At the the study of a defect (r2SCAN, against HSE06's band edges) level, a substitutional calcium impurity at the ruthenium site (CaRu) in Ru2SeS3 (#4) shows a ΔHf of the defect at EF = E_VBM + Eg/2 in its most favorable growth limit of 2.98 eV and a defect formation energy E_f (most stable site, EF at mid-gap, growth conditions favoring the defect) of 2.98 eV.
According to the study of a defect (r2SCAN+rVV10, against HSE06's band edges), a substitutional vanadium impurity at the bismuth site in BiS2 (#12) has a ΔHf of the defect at EF = E_VBM + Eg/2 in its most favorable growth limit of 1.58 eV.
According to the study of a defect (r2SCAN, against HSE06's band edges), a hydrogen interstitial defect (H_i) in AlGaSbAs (#160) has a ΔHf of the defect at EF = E_VBM + Eg/2 in its most favorable growth limit of 1.48 eV.
According to the study of a defect (r2SCAN, against HSE06's band edges), a zinc interstitial defect (Zn_i) in HfSr4O6 (#167) has a ΔHf of the defect at EF = E_VBM + Eg/2 in its most favorable growth limit of 2.71 eV and an interstitial E_f at EF = Eg/2 (elemental chemical potential) of 2.68 eV.
According to the study of a defect (r2SCAN, against HSE06's band edges), an iron interstitial defect (Fe_i) in Sn3BaO4 (#190) has a ΔHf of the defect at EF = E_VBM + Eg/2 in its most favorable growth limit of 2.42 eV and an interstitial E_f at EF = Eg/2 (elemental chemical potential) of 2.34 eV.
According to the study of a defect (r2SCAN, against HSE06's band edges), a lithium interstitial defect (Li_i) in wurtzite-stannite MgCu2SiS4 has a ΔHf of the defect at EF = E_VBM + Eg/2 in its most favorable growth limit of 1.74 eV and an interstitial E_f at EF = Eg/2 (elemental chemical potential) of -0.23 eV.
At the the study of a defect (r2SCAN, against HSE06's band edges) level, Ni on Al's site in YAl7N8 (Cm) shows a ΔHf of the defect at EF = E_VBM + Eg/2 in its most favorable growth limit of 2.39 eV.
At the the study of a defect (r2SCAN, against HSE06's band edges, with one trapped carrier's self-interaction removed) level, a substitutional tin impurity at the titanium site (SnTi) in pseudobrookite-type TiAl2O5 shows a ΔHf of the defect at EF = E_VBM + Eg/2 in its most favorable growth limit of 0.68 eV and a defect formation energy E_f (most stable site, EF at mid-gap, growth conditions favoring the defect) of 0.68 eV.
According to the study of a defect (r2SCAN, against HSE06's band edges), a carbon interstitial defect (C_i) in pyrochlore Sc2Si2O7 has a ΔHf of the defect at EF = E_VBM + Eg/2 in its most favorable growth limit of 6.53 eV and an interstitial E_f at EF = Eg/2 (elemental chemical potential) of 6.53 eV.
According to the study of a defect (r2SCAN+rVV10, against HSE06's band edges), a substitutional germanium impurity at the selenium site (GeSe) in CdMg4Se5 (#156) has a ΔHf of the defect at EF = E_VBM + Eg/2 in its most favorable growth limit of 2.79 eV.
According to the study of a defect (r2SCAN, against HSE06's band edges), Pt on Sn's site in Ca7SnN6 (Ibam) has a ΔHf of the defect at EF = E_VBM + Eg/2 in its most favorable growth limit of 2.39 eV.
According to the study of a defect (r2SCAN, against HSE06's band edges), a nickel interstitial defect (Ni_i) in antifluorite Mg2C has a ΔHf of the defect at EF = E_VBM + Eg/2 in its most favorable growth limit of 2.99 eV and an interstitial E_f at EF = Eg/2 (elemental chemical potential) of 2.62 eV.
According to the study of a defect (r2SCAN+rVV10, against HSE06's band edges), interstitial Fe in luzonite-type In3GaAs4 (P-43m) has a ΔHf of the defect at EF = E_VBM + Eg/2 in its most favorable growth limit of 1.86 eV and an interstitial E_f at EF = Eg/2 (elemental chemical potential) of 1.86 eV.
According to the study of a defect (r2SCAN+rVV10, against HSE06's band edges), a nickel interstitial defect (Ni_i) in Hg2MgTe3 (#9) has a ΔHf of the defect at EF = E_VBM + Eg/2 in its most favorable growth limit of 1.42 eV and an interstitial E_f at EF = Eg/2 (elemental chemical potential) of 1.31 eV.
At the the study of a defect (r2SCAN, against HSE06's band edges, with one trapped carrier's self-interaction removed) level, a substitutional gallium impurity at the titanium site (GaTi) in Ti8SrBa7O24 (#107) shows a ΔHf of the defect at EF = E_VBM + Eg/2 in its most favorable growth limit of 0.10 eV.
At the the study of a defect (r2SCAN, against HSE06's band edges, with one trapped carrier's self-interaction removed) level, a substitutional zirconium impurity at the tantalum site (ZrTa) in M'-TaYO4 (#13) shows a ΔHf of the defect at EF = E_VBM + Eg/2 in its most favorable growth limit of -0.16 eV.
At the the study of a defect (r2SCAN+rVV10, against HSE06's band edges) level, a native selenium interstitial (Se_i) in SnZnCu2Te2Se2 (#5) shows a ΔHf of the defect at EF = E_VBM + Eg/2 in its most favorable growth limit of 1.82 eV and an interstitial E_f at EF = Eg/2 (elemental chemical potential) of 1.45 eV.
At the the study of a defect (r2SCAN, against HSE06's band edges) level, a substitutional yttrium impurity at the zirconium site (YZr) in ZrHfO4 (#115) shows a ΔHf of the defect at EF = E_VBM + Eg/2 in its most favorable growth limit of -0.30 eV.
According to the study of a defect (r2SCAN+rVV10, against HSE06's band edges), a substitutional iron impurity at the germanium site (FeGe) in GeAs4Se7 (#164) has a ΔHf of the defect at EF = E_VBM + Eg/2 in its most favorable growth limit of -0.02 eV.
According to the study of a defect (r2SCAN+rVV10, against HSE06's band edges), a substitutional germanium impurity at the arsenic site (GeAs) in zinc-blende InAs (#216) has a ΔHf of the defect at EF = E_VBM + Eg/2 in its most favorable growth limit of 0.81 eV.
According to the study of a defect (r2SCAN, against HSE06's band edges), interstitial Mn in Al2AsP (P-4m2) has a ΔHf of the defect at EF = E_VBM + Eg/2 in its most favorable growth limit of 1.72 eV and an interstitial E_f at EF = Eg/2 (elemental chemical potential) of 1.45 eV.
At the the study of a defect (r2SCAN+rVV10, against HSE06's band edges) level, a substitutional tellurium impurity at the iodine site (TeI) in Bi2Cs3I6Br3 (#164) shows a ΔHf of the defect at EF = E_VBM + Eg/2 in its most favorable growth limit of 1.42 eV.
At the the study of a defect (r2SCAN, against HSE06's band edges) level, a gold interstitial defect (Au_i) in corundum-type Nb2Mg4O9 shows a ΔHf of the defect at EF = E_VBM + Eg/2 in its most favorable growth limit of 4.52 eV and an E_f(Au_i) at EF = E_VBM + Eg/2 with μ_Au at its elemental value of 4.52 eV.
According to the study of a defect (r2SCAN, against HSE06's band edges), a hydrogen interstitial defect (H_i) in β′-Mg9Si5 has a ΔHf of the defect at EF = E_VBM + Eg/2 in its most favorable growth limit of 1.11 eV.
According to the study of a defect (r2SCAN, against HSE06's band edges), a substitutional molybdenum impurity at the tin site (MoSn) in Sn7TiO16 (#71) has a ΔHf of the defect at EF = E_VBM + Eg/2 in its most favorable growth limit of -0.78 eV.
At the the study of a defect (r2SCAN, against HSE06's band edges) level, a substitutional rhodium impurity at the tin site (RhSn) in SnCa2O4 (#55) shows a ΔHf of the defect at EF = E_VBM + Eg/2 in its most favorable growth limit of 0.20 eV.
According to the study of a defect (r2SCAN, against HSE06's band edges), a copper interstitial defect (Cu_i) in SnSr2O4 (#64) has a ΔHf of the defect at EF = E_VBM + Eg/2 in its most favorable growth limit of 2.03 eV and an interstitial E_f at EF = Eg/2 (elemental chemical potential) of 2.03 eV.
At the the study of a defect (r2SCAN, against HSE06's band edges) level, a substitutional aluminum impurity at the tin site (AlSn) in orthorhombic SnZnN2 (#33) shows a ΔHf of the defect at EF = E_VBM + Eg/2 in its most favorable growth limit of 1.35 eV.
According to the study of a defect (r2SCAN, against HSE06's band edges, with one trapped carrier's self-interaction removed), a substitutional silver impurity at the magnesium site (AgMg) in Be2MgS3 (#9) has a ΔHf of the defect at EF = E_VBM + Eg/2 in its most favorable growth limit of 0.01 eV.
At the the study of a defect (r2SCAN, against HSE06's band edges, with one trapped carrier's self-interaction removed) level, a sodium interstitial defect (Na_i) in Al3LaO6 (#15) shows a ΔHf of the defect at EF = E_VBM + Eg/2 in its most favorable growth limit of -0.49 eV and an E_f(Na_i) at EF = E_VBM + Eg/2 with μ_Na at its elemental value of -0.75 eV.
At the the study of a defect (r2SCAN, against HSE06's band edges) level, interstitial Ni in ilmenite-type ZnTiO3 (R-3) shows a ΔHf of the defect at EF = E_VBM + Eg/2 in its most favorable growth limit of 0.46 eV and an interstitial E_f at EF = Eg/2 (elemental chemical potential) of 0.46 eV.
According to the study of a defect (r2SCAN, against HSE06's band edges, with one trapped carrier's self-interaction removed), a magnesium-on-aluminum antisite defect (MgAl) in AlGaMgO4 (#91) has a ΔHf of the defect at EF = E_VBM + Eg/2 in its most favorable growth limit of 0.39 eV.